{"formula": "aluminum nitride", "case": "N vacancy defect complexed with Si replacing Al, spin-polarized, total moment 1 μB at charge state -1 and 0 μB at charge state -2, not the lowest-energy structure but a metastable one at charge state -1", "xc": "HISS", "remark": "one charge is never the lowest (negative U); this method missed its lab check", "(1-/2-) defect level above the top of the valence band [eV]": 5.08, "(1-/2-) defect level below the bottom of the conduction band [eV]": 1.54}
{"formula": "ordered In0.125Al0.875N", "sg": "Cm", "case": "Pd at an interstitial site, chemically ordered alloy", "xc": "r2SCAN with HSE06 band edges", "remark": "a lower state may be missing; less sure for a partly filled d or f shell; an unsure finite-size correction; the host's gap may be too narrow", "(3+/2+) defect level above the top of the valence band [eV]": 0.46, "(3+/2+) defect level below the bottom of the conduction band [eV]": 4.07, "(2+/1+) defect level above the top of the valence band [eV]": 1.24, "(2+/1+) defect level below the bottom of the conduction band [eV]": 3.29}
{"formula": "o-hafnia", "sg": "Pca21", "case": "Sr replacing Hf, overall spin moment 0 μB when the defect charge is 0, 1 μB when it is -1", "xc": "r2SCAN", "remark": "one charge is never the lowest (negative U); this method missed its lab check", "(0/1-) defect level above the top of the valence band [eV]": 0.28, "(0/1-) defect level below the bottom of the conduction band [eV]": 4.66}
{"formula": "Al7BN8", "sg": "Cm", "case": "Ru at an interstitial site, chemically ordered alloy", "xc": "DD-RSH-CAM", "remark": "a lower state may be missing; less sure for a partly filled d or f shell; the carriers may be the host's own; a charge may not be stable; this method missed its lab check", "(1-/2-) defect level above the top of the valence band [eV]": 5.36, "(1-/2-) defect level below the bottom of the conduction band [eV]": 0.54}